Simulation summary

crystal, symmetry, method, result
CrIn3F6, #148, r2SCAN+U, magnetisation 0.21 T
CsLiVCl6, P312, r2SCAN+U+rVV10, magnetisation 0.044 T
MnPd14Au, P4/mmm, r²SCAN, magnetisation 0.43 T; spin polarisation at Fermi level -46 %
Ru4FeSr10O20, #87, r2SCAN+U, magnetisation 0.34 T; spin polarisation at Fermi level -100 %
YbFr3F6, #166, r²SCAN, magnetisation 0.045 T
InScLa2O, #123, r²SCAN, magnetisation 0.061 T; spin polarisation at Fermi level -35 %
Cu2Fe7Sc3, #166, r²SCAN, magnetisation 0.99 T; spin polarisation at Fermi level -49 %
GaMnAg2S4, #82, r²SCAN, magnetisation 0.27 T; spin polarisation at Fermi level 100 %
Cu2Pd5Ni, #55, r²SCAN, magnetisation 0.21 T; spin polarisation at Fermi level -23 %
Ba2CaCuGa2F14, C2/c, r2SCAN+U, magnetisation 0.043 T
AmAl2Se4, #66, r2SCAN+rVV10, magnetisation 0.46 T
GaFe6B2, #71, r²SCAN, magnetisation 1.79 T; spin polarisation at Fermi level -34 %